Simulation summary

Q: What does HSE06 give for hexagonal O1 Sc2 (P6<sub>3</sub>mc)?
A: The density of states within about 0.2 eV of the Fermi energy is 0.673 states/eV per atom.

Q: What does PET-OMAD-S (machine-learned potential) give for orthorhombic Mo3 Ti1 (Immm)?
A: The E<sub>form</sub> is -0.15 eV atom⁻¹.

Q: What does r2SCAN+D3(BJ)-ATM give for tetragonal Cs1 F1 H2 Sr1 (P4/mmm) (at 1 GPa) (remark: without LO-TO splitting)?
A: The maximum zone-center phonon frequency (no LO-TO splitting) is 1145 cm⁻¹.

Q: What does GW (G0W0@r2SCAN) give for monoclinic B2 Ga1 In1 N5 Sc1 (Cm)?
A: The computed energy band gap is 2.64 eV.

Task: estimate the BEEF-vdW result for rhombohedral Co4 V3 Zn1 (R-3m) (on the lattice of Ti3Co4Zn).
Answer: net magnetization 0.63 μB/atom

Task: estimate the r2SCAN result for AgBC4P3N (R3m) (remark: doubtful: the cell and its end members may not have kept one structure).
Answer: formation energy referenced to the P-43m phases of AgBC<sub>4</sub>N<sub>4</sub> and AgBC<sub>4</sub>P<sub>4</sub> -23.07 meV per atom

Q: What does r2SCAN give for monoclinic Ag2 Ga1 Lu1 Se2 Te2 (C2)?
A: The E<sub>form</sub> is -0.70 eV atom⁻¹.

Q: What does r2SCAN give for LuZr3In2 (P-3m1)?
A: The E<sub>form</sub> is -0.33 eV atom⁻¹.

Task: estimate the HSE06 result for orthorhombic Ge1 O8 Si2 Sn1 (Cmm2).
Answer: lowest ω<sub>opt</sub>(Γ) (< 0 if imaginary) 182.0 cm⁻¹

Q: What does PBEsol0+SOC give for orthorhombic Mg2 S1 Te3 Zn2 (Pmm2) (on the lattice of Mg2Cd2STe3)?
A: The lowest ω<sub>opt</sub>(Γ) (< 0 if imaginary) is 34.79 cm⁻¹.

Q: What does PET-MAD-S 1.6 (machine-learned potential) give for tetragonal Ag1 Cu1 Sn2 (P4/mmm)?
A: The E<sub>form</sub> is 0.21 eV atom⁻¹.

Task: estimate the ωB97X result for cubic Be1 Se2 (Pa-3).
Answer: computed energy band gap 6.45 eV